Computed values

Within PBEsol, NaIn2Br3 (C2/c) (C2 order with 56% unlike pairs) (remark: doubtful: it relaxed to a cell whose proportions differ from the given one's by over 8%) is found to have a total (electronic + ionic) dielectric constant of 20.4.
trigonal Ca$_{2}$YS$_{3}$ (P-3m1) was studied in MACE-MPA-0 (machine-learned potential), where its frequency of the lowest Γ-point optical mode (negative values denote imaginary frequencies) equals 105.0 cm-1.
rhombohedral Ba$_{2}$LiO$_{2}$F (R-3m) was studied in PBEsol, where its Debye temperature Θ$_{D}$ from the average sound velocity equals 221.0 K.
Within r²SCAN, rhombohedral LiYTi$_{2}$O$_{6}$ (R3) is found to have a calculated minimum direct band gap of 3.601 eV.
Within LDA, hexagonal Cu$_{3}$Ni (P6$_{3}$/mmc) (using the Cu$_{3}$Al cell parameters) is found to have a near-Fermi-level density of states (DOS, window half-width ≈ 0.2 eV) of 0.522 states/eV per atom.
Within MACE-MPA-0 (machine-learned potential), tetragonal ordered CdS$_{0.8}$Se$_{0.2}$ (I4/m) (ε = +2% along [001], all other strain components zero) is found to have an energy difference ΔE with respect to the unstrained lattice of 2.753 meV atom⁻¹ and a uniaxial stress (+ tensile, − compressive) of 1.974 GPa.
Within SCAN, monoclinic Ag$_{4}$Cd$_{2}$SnGeS$_{8}$ (Pm) (pressure: 4.5 GPa) is found to have an electron effective mass m* of 0.16 m₀.
Within HSE06, Sc2FeAl4Sn2 (I4/mmm) is found to have a bulk modulus K of 91 GPa.
rhombohedral Li$_{2}$Lu$_{2}$Pd$_{2}$SnSi (R3m) was studied in r²SCAN, where its elastic modulus C$_{13}$ equals 50.95 GPa, its elastic modulus C$_{33}$ equals 202.5 GPa, its elastic modulus C$_{44}$ equals 39.28 GPa, its Voigt-Reuss-Hill Poisson ratio ν$_{VRH}$ equals 0.291, its longitudinal wave velocity of the polycrystalline aggregate equals 4.325 km/s and its aggregate shear-wave velocity V$_{S}$ equals 2.346 km/s.
trigonal LiYbAg$_{2}$P$_{2}$ (P-3m1) was studied in LDA (remark: doubtful: differences from other cells or methods may come from unequal k-meshes, smearings or other settings), where its formation energy from the elements equals -0.69 eV/atom.
Within PBEsol, Sn2Te3 (P1) (-0.5% biaxial strain in the (001) plane) is found to have an energy difference ΔE with respect to the unstrained lattice of 0.299 meV atom⁻¹ and a ⟨σ$_{∥}$⟩ (tension positive) of -0.302 GPa.
Within optB88-vdW, hexagonal ZnPbSi$_{4}$N$_{2}$ (P-6m2) (using the ZnPbGe$_{4}$N$_{2}$ cell parameters) is found to have a near-Fermi-level density of states (DOS, window half-width ≈ 0.2 eV) of 0.357 states/eV per atom.
tetragonal Ba$_{3}$Bi$_{2}$C$_{7}$ (I4/mmm) was studied in MACE-MPA-0 (machine-learned potential), where its formation energy from the elements equals 1.89 eV/atom.
tetragonal copper aluminum ditelluride (CuAlTe$_{2}$) (I-42d) was studied in PBEsol, where its volume equals 26.9 Å3/atom.
Within B1WC, Bi2WO6 (C2/m) (-1.5% uniaxial strain along [010]) is found to have a calculated minimum direct band gap of 3.356 eV.
Within HSE06, cubic La$_{6}$LuSe$_{8}$ (Fm-3m) is found to have a volume of 29.4 Å3/atom.
trigonal Li$_{2}$TiN$_{2}$ (P-3m1) was studied in HISS, where its volume equals 8.6 Å3/atom.
tetragonal NiIrCu$_{6}$ (P4/mmm) (-1% (001) biaxial strain) was studied in r²SCAN, where its near-Fermi-level density of states (DOS, window half-width ≈ 0.2 eV) equals 0.717 states/eV per atom, its energy difference ΔE with respect to the unstrained lattice equals 0.740 meV atom⁻¹ and its ⟨σ$_{∥}$⟩ (tension positive) equals -0.743 GPa.
Na3Ba3Sb2Bi (P-62m) (+1.2% shear strain between [11-20] and [0001]) was studied in HSE06, where its calculated band-gap energy equals 1.26 eV.
trigonal B$_{2}$PSb (P3m1) was studied in PET-MAD-S 1.6 (machine-learned potential), where its G$_{VRH}$ equals 105.9 GPa, its Young's modulus (Voigt–Reuss–Hill average) equals 252.1 GPa, its elastic modulus C$_{11}$ equals 284.7 GPa, its elastic modulus C$_{12}$ equals 72.70 GPa, its elastic modulus C$_{13}$ equals 37.56 GPa and its elastic modulus C$_{33}$ equals 359.5 GPa.
Within PBEsol, Ga5P2AsSb2 (I-4m2) (-3% biaxial strain in the (001) plane) is found to have a volume of 23.0 Å3/atom.
Al2Se3S2 (Cm) (+1% uniaxial strain along [010]) was studied in HSE06 (remark: doubtful: two programs disagree under PBEsol), where its m$_{h}$* (harmonic average over directions) equals 1.089 m₀.
Within MACE-MPA-0 (machine-learned potential), monoclinic Mn$_{3}$IrRhSe$_{8}$ (Cm) (pressure: 2 GPa) (remark: not the ground state) is found to have a volume of 21.3 Å3/atom.
Within GFN1-xTB (tight binding), orthorhombic Cu$_{3}$BrI$_{2}$ (Imm2) is found to have a volume of 28.0 Å3/atom.